{"compound": "amorphous SiO2 with 4.1 OH per nm², carrying the product of O-H* + Ru(EtCp)(dmpd) → O-Ru(EtCp)* + Hdmpd", "system": "reaction Ru(EtCp)* + H2 → RuH* + EtCpH, in-plane cell area 1.45 nm², pressure of the gas 10 Pa", "method": "transition-state theory on r2SCAN+rVV10", "remark": "not checked against measurements; a structure isn't fully relaxed; one patch of a glass that a learned potential made; the precursor's own reaction is doubtful; the reference surface isn't in its lowest form; the reference surface relaxed to a lower form; the slab has a lower form; with estimated vibrations", "Arrhenius activation energy for product desorption into the gas phase at 250 °C [eV]": 3.76, "log10 A (s⁻¹) for desorption of the gaseous product at 250 °C": 19.3, "log10 k_des (k_des in s⁻¹) for the gaseous product at 250 °C": -17.0}